DFT results

CRuTi [P-62m]
functional: PBE
atomic volume: 11.1 Å³/atom